DFT results

When hexagonal-diamond Ge [P63/mmc] (-1.6% biaxial strain in the (10-10) plane) is calculated with GFN1-xTB (tight binding), the energy difference ΔE with respect to the unstrained lattice is 5.019 meV atom⁻¹ and the mean in-plane stress σ∥ (positive = tensile) is -2.094 GPa.